## amorphous Ga-Zn oxide (Ga:Zn = 2:1), Ga atom (with a share of the trapped electrons; neighbours O at 1.83, 1.89 and 1.90 Å; nearest metal Ga at 2.47 Å; 1.27 Å from the defect) at an O vacancy with one H 3.5 Å away (charge -1; as H on metal; the missing O was bonded to 2 Ga and 1 Zn; the metals nearest to the vacant site are Ga at 1.3 Å, Ga at 1.8 Å, Zn at 2.1 Å, Ga at 3.2 Å and Ga at 3.5 Å)
r²SCAN results
remark: such values missed their lab check; a learned potential made the glass; metals trap two of the electrons
quadrupole coupling C_Q of ⁷¹Ga: 18.5 MHz
field-gradient asymmetry η: 0.27